Simulation summary

1. Rb (I4/mmm): PBE (remark: doubtful: it includes the strain energy of another functional's geometry) structural energy difference ΔE relative to the bcc phase -0.41 meV per atom
2. hexagonal close-packed Na: WC (remark: doubtful: it includes the strain energy of another functional's geometry) structural energy difference ΔE relative to the bcc phase 0.08 meV per atom